When Pb on Al's site in α-Al2O3 in R-3c (charge 0, spin 1/2, about C3 symmetry, nucleus: O with 3 Al at 1.81 to 1.94 Å and 1 Pb at 2.10 Å, 2.1 Å from the atom with the most spin, mean of 3 alike) is calculated with r2SCAN on HSE06 geometries, the ¹⁷O nuclear quadrupole coupling e²Qq/h is 1.90 MHz and the ∫(ρ↑ − ρ↓) dV over the atom's Voronoi cell is 0.155 electrons.

We ran r2SCAN on HSE06 geometries on Zr on Hf's site in HfO2 in Pca21 (charge -1, spin 1/2, about C1 symmetry, nucleus: O with 2 Hf at 2.02 to 2.07 Å and 1 Zr at 2.16 Å, 2.16 Å from the atom with the most spin) (remark: the electron may be partly the host's own) and found that its ¹⁷O nuclear quadrupole coupling e²Qq/h is 1.31 MHz and its ∫(ρ↑ − ρ↓) dV over the atom's Voronoi cell is 0.035 electrons.

We ran HSE06 on Zr-site Pb (PbZr) in m-ZrO2 (charge -1, spin 1/2, about C1 symmetry, nucleus: O with 2 Zr at 2.03 to 2.06 Å and 1 Pb at 2.30 Å, 2.3 Å from the atom with the most spin) (remark: this charge is never the stable one; the sign means little, as η is near 1) and found that its ¹⁷O nuclear quadrupole coupling e²Qq/h is 1.10 MHz and its electric field gradient asymmetry parameter is 0.93.

We ran DD-PBE0 on HSE06 geometries on Rh on Ti's site in rutile TiO2 in P42/mnm (charge +2, spin 3/2, about C2 symmetry, nucleus: O with 3 Ti at 1.93 to 1.99 Å, 4.5 Å from the atom with the most spin, mean of 4 alike) (remark: the ground state is unsure; the sign means little, as η is near 1) and found that its ¹⁷O nuclear quadrupole coupling e²Qq/h is 1.30 MHz.

When C in an interstitial position (C_i) in β-Ga2O3 in C2/m, monoclinic (charge +1, spin 1/2, about C1 symmetry, nucleus: O with 1 C at 1.40 Å and 2 Ga at 1.93 to 2.10 Å, 1.4 Å from the atom with the most spin) is calculated with DD-PBE0 on HSE06 geometries (remark: this charge is never the stable one; the sign means little, as η is near 1), the ¹⁷O nuclear quadrupole coupling e²Qq/h is -6.94 MHz.

We ran r2SCAN on HSE06 geometries on the W–N complex (WHf–NO) in ordered Hf0.5Zr0.5O2 in Pc, monoclinic (polar orthorhombic phase, Hf and Zr in alternate (001) planes, charge 0, spin 1/2, on the O site with 2 Hf and 1 Zr at a mean 2.11 Å, about C1 symmetry, nucleus: O with 1 W at 2.01 Å, 1 Hf at 2.05 Å and 1 Zr at 2.19 Å, 2.01 Å from the atom with the most spin) (remark: the sign means little, as η is near 1) and found that its ¹⁷O nuclear quadrupole coupling e²Qq/h is -2.38 MHz.